Calculated properties

- GeSiC2 (R3m): r²SCAN50 calculated smallest direct gap 5.440 eV
- YO2 (C2/m): DFT-HSE06 calculated band gap 5.77 eV
- ordered Hf0.5Zr0.5RhAs (R3m), at the lattice parameters of HfZrRh2Sb2: GW (G0W0 from r²SCAN) calculated band gap 0.50 eV
- SnPb3Se2S2 (C2/m): DFT-HSE06 (remark: doubtful: it includes the strain energy of another functional's geometry) energy of mixing from Pb3SnS4 and Pb3SnSe4 in the C2/m structure 8.165 meV/atom
- AlGa3In2NP5 (Cm): PET-MAD-S 1.6 (machine-learned potential) bulk modulus 82 GPa
- Rh4NiPtAl6 (I4/mmm): DFT-PBEsol (remark: without LO-TO splitting) highest zone-center phonon 376 cm-1
- Al2SiTe (I-42d): rSCAN formation energy -0.22 eV/atom
- Li2MgSiTe4 (I-42m): DFT-PBEsol static dielectric constant 8.6
- Al2Ga4P3As3 (P-4m2), under uniaxial strain of +3% in the [100] direction: DFT-r2SCAN lattice constant c 16.45 Å, density 4.114 g/cm³, mean distance to the nearest neighbour 2.404 Å, shortest distance from As to its first shell of neighbours 2.437 Å, longest distance from As to its first shell of neighbours 2.463 Å, mean transverse strain -0.688 %
- Zr3ZnN (Pmmm): GAM formation energy -0.48 eV/atom
- Al2MgGeO6 (R3): DFT-PBEsol elastic constant C13 104.7 GPa, elastic constant C33 387.5 GPa, elastic constant C44 115.0 GPa, Poisson's ratio (Hill average) 0.253, longitudinal speed of sound in a polycrystal 9.161 km/s, transverse speed of sound in a polycrystal 5.269 km/s
- Nb2NiSi2 (P4/mbm): DFT-HSE06 density of states within about 0.2 eV of the Fermi level 0.423 states/eV per atom, shear modulus (Hill average) 109.3 GPa, Young's modulus (Hill average) 278.8 GPa, elastic constant C11 308.5 GPa, elastic constant C12 124.8 GPa, elastic constant C13 177.0 GPa
- BaSrSn2N4 (I-4), +1% uniaxial strain along [110]: DFT-r2SCAN static dielectric constant 16.2
- SrHOI (P63mc): DFT (LDA) (remark: without LO-TO splitting) highest zone-center phonon 3537 cm-1
- In2AlBaGe (Imm2): DFT-PBEsol bulk modulus 48 GPa
- AuLiRh6Pt4 (I4/mmm): PBEsol+DMFT largest lasting moment of a d shell in the paramagnet 0.191 μB, largest instantaneous moment of a d shell 1.301 μB, mass enhancement of the quasiparticles 1.181
- MnCo3Al2 (P4/mmm): DFT (LDA) density of states within about 0.4 eV of the Fermi level 0.705 states/eV per atom, spin polarisation near the Fermi level 51.28 %, largest spin moment on one atom 2.656 μB
- SnAlNaO4 (I-4): DFT-PBEsol calculated smallest direct gap 3.151 eV
- Ba4Ge3O10 (I4/mmm): MACE-MPA-0 (machine-learned potential) (remark: without LO-TO splitting) highest zone-center phonon 536 cm-1
- Zn2HgSSe2 (Cm): DFT-r2SCAN electron effective mass 0.10 m_e
- AgHS (Aem2), +1.5% biaxial strain in the (100) plane: r²SCAN+D3(BJ) energy relative to the unstrained cell 0.223 meV/atom, mean in-plane stress, positive in tension 0.135 GPa
- In5P4Sb (I-4): WC calculated band gap 0.20 eV
- Pt3Mo5 (Cmmm), at the lattice parameters of Nb5Pt3: DFT-HSE06 calculated band gap 0.00 eV
- diiron silicide (Fe2Si) (P-3m1), (0001)-plane biaxial strain: +1%: SevenNet-l3i5 (machine-learned potential) lowest optical phonon at the zone centre (negative if imaginary) 145.1 cm⁻¹
- GaBNP (Pmc21), under uniaxial strain of -2.4% in the [100] direction: PET-MAD-S 1.6+D3(BJ) (machine-learned potential) volume 11.5 Å³/atom
- NaLiSe (R-3m): DFT-HSE06 volume 20.6 Å³/atom
- Fe3Cd2Si (R-3m): mBEEF volume 14.5 Å³/atom
- Al2MgSe4 (I-42m): rev-vdW-DF2 bulk modulus 40 GPa
- CdPb3S2Se2 (R-3m): DFT-PBEsol elastic Debye temperature 199.2 K
- Zr2NbS3Te3 (Cm): r²SCAN+rVV10+SOC density of states within about 0.2 eV of the Fermi level 0.472 states/eV per atom
- SnHfO3 (R3m), -4.5% biaxial strain in the (0001) plane: DFT-HSE06 calculated band gap 3.67 eV
- C40 chromium disilicide (P6222), P = 5 GPa: DFT-r2SCAN change in volume -2.149 %